DFT results

| formula | space group | system | method | result |
|---|---|---|---|---|
| HfTi3Si2C6 | P3m1, #156 | (0001)-plane biaxial strain: +1.5%, cell clamped out of plane | r2SCAN meta-GGA | min. optical phonon freq. at Γ (imag. as negative) 48.23 cm⁻¹ |
| SrMgSb | I4/mmm, #139 | pressure: 2 GPa | rSCAN | calculated VBM–CBM gap 0.00 eV |